ordered Cd0.5Zn0.5 in P-6m2, No. 187 | PBE | elastic Debye temperature 145.6 K